C6H14As4O4Te2 in No. 2; HSE06+D3(BJ); electron effective mass m* 1.02 m₀
Ru2AgCu4 in No. 160, +1.5% biaxial strain in the (0001) plane; GGA-PBEsol; mean atomic volume 13 A^3/atom
Ag4Cu3Al in I4/mmm; EAM (force field); mean atomic volume 15 A^3/atom
Mn2FePd6 in Fmmm; WC (remark: not the ground state); total magnetic moment per atom 1.4 μ_B/atom
FeCoPt5 in No. 160, +1.5% uniaxial strain along [0001]; optPBE-vdW; average DOS within approximately ±0.2 eV of the Fermi level 0.997 states/eV per atom; near-EF spin polarization -22.38 %; highest spin magnetic moment among all atomic sites 2.902 μ_B
Cd3HgTe4 in Fmm2; HSE; computed direct band gap 1.079 eV; orientationally averaged effective hole mass (harmonic average) 0.177 m₀; vs lab value: Cd0.75Hg0.25Te (alloy, F-43m): optical gap = 1.03 eV (film, electrodeposited, annealed at 300 C, optical absorption)
RuPd2NiSi4 in No. 6; r²SCAN; average DOS within approximately ±0.4 eV of the Fermi level 0.253 states/eV per atom
Sr3As2 in No. 71; TASK; electron effective mass m* 0.32 m₀